Computed values

Within r²SCAN+rVV10, the reaction SnH3* → SnH2* + H* (decomposition of an adsorbed fragment; the group's H moves to a surface Si atom that is three or more bonds from its site, and its Sn atom bonds to a surface Si atom that is two bonds from its site) at the two atoms of one dimer (Si-SnH3 and Si-H) on Si(001)-(2×1) with no spectator adsorbates around the reaction site (2.36 nm² simulation cell) (remark: a state with two lone dangling bonds may have a lower, spin-polarized form) is found to have a length of the new H-Si bond in the product of 1.49 Å and a length of the new Sn-Si bond in the product of 2.65 Å.